According to HSE06 with spin-orbit coupling, ZB indium monoarsenide has a calculated E<sub>g</sub> of 0.30 eV. Measurements on it find a band gap of 0.35 eV (cubic, 293 K).
According to r²SCAN, TcH in R-3m has a calculated E<sub>g</sub> of 0.00 eV.